Simulation summary

Sr<sub>3</sub>Au<sub>6</sub>Zn<sub>3</sub>AlGa<sub>2</sub> in F222, No. 22 by DFT-r2SCAN -> longest Zn bond length in the first coordination shell 2.613 Å
MgRuCuZn in Pmmm, No. 47 by DFT-r2SCAN -> longest Zn bond length in the first coordination shell 2.845 Å
C<sub>12</sub>H<sub>14</sub>N<sub>4</sub>O<sub>6</sub>Zn in P-1, No. 2, under 0.5 GPa pressure by r²SCAN+D3(BJ) -> longest Zn bond length in the first coordination shell 2.108 Å, change in cell volume -3.398 %
Cu<sub>3</sub>AuAg<sub>2</sub>Zn<sub>8</sub> in Pm, No. 6, under 10 GPa pressure by DFT-r2SCAN (remark: doubtful: the cell's symmetry or starting geometry may have kept it from a lower structure) -> longest Zn bond length in the first coordination shell 2.967 Å, change in cell volume -10.92 %
PbZn<sub>3</sub>SSe<sub>3</sub> in Pmm2, No. 25 by DFT-HSE06 -> longest Zn bond length in the first coordination shell 2.669 Å
Zn<sub>8</sub>SeTe<sub>7</sub> in Pmm2, No. 25 by DFT-r2SCAN -> longest Zn bond length in the first coordination shell 2.656 Å
Cd<sub>2</sub>Zn<sub>2</sub>Se<sub>3</sub>Te in C2, No. 5, -0.5% (001) biaxial strain by DFT-HSE06 -> longest Zn bond length in the first coordination shell 2.639 Å, strain along the (001) plane normal 0.507 %
Sr2AuZn in P21/m, -1.5% biaxial strain in the (001) plane by DFT-r2SCAN -> longest Zn bond length in the first coordination shell 2.650 Å, strain along the (001) plane normal 1.728 %
Zn<sub>2</sub>LaAuTe<sub>4</sub> in P2/m, No. 10 by DFT-r2SCAN (remark: doubtful: the cell's symmetry or starting geometry may have kept it from a lower structure) -> longest Zn bond length in the first coordination shell 2.996 Å
LaYAg3Zn in Cm, +2% biaxial strain in the (100) plane by DFT-r2SCAN -> longest Zn bond length in the first coordination shell 2.867 Å, strain along the (100) plane normal -2.292 %
Sr<sub>3</sub>Zn<sub>2</sub>Sn<sub>2</sub> in Immm, No. 71, -3% (001) biaxial strain by DFT-r2SCAN -> longest Zn bond length in the first coordination shell 2.666 Å, strain along the (001) plane normal 2.383 %
RhZn<sub>2</sub>Ga in P2<sub>1</sub>/m, No. 11, -1% (001) biaxial strain by DFT-r2SCAN -> longest Zn bond length in the first coordination shell 2.835 Å, strain along the (001) plane normal 0.812 %
Ta<sub>3</sub>ZnN in Cmcm, No. 63, under 4 GPa pressure by DFT-r2SCAN -> longest Zn bond length in the first coordination shell 2.718 Å, change in cell volume -1.575 %
CdZn2STe2 in C222, -1% biaxial strain in the (001) plane by DFT-HSE06 -> longest Zn bond length in the first coordination shell 2.669 Å, strain along the (001) plane normal 0.857 %
AuZn<sub>5</sub> in P2<sub>1</sub>/m, No. 11, -1.5% (010) biaxial strain by DFT-r2SCAN -> longest Zn bond length in the first coordination shell 2.976 Å, strain along the (010) plane normal 1.375 %
KNaZn3O4 in Cm, +0.75% biaxial strain in the (001) plane by DFT-r2SCAN -> longest Zn bond length in the first coordination shell 2.042 Å, strain along the (001) plane normal -1.052 %